Simulation summary

Ca2YAg3 (Cmmm) was studied in r2SCAN, where its λ_dip (reflectance) equals 630 nm and its reflectance at the dip equals 47 %.